Calculated properties

Crystal & Space group & Theory & Calculated E_g [eV] \\
\hline
Rb3H2(BH4) & Cmc21 & DFT-HSE06 & 4.51 \\
LaHI2 & R3m & DFT-HSE06 & 4.01 \\
La5Au2Bi & I4/mcm & DFT-r2SCAN & 0.00 \\
NaTe3 & P-3c1 & r2SCAN+rVV10 & 0.64 \\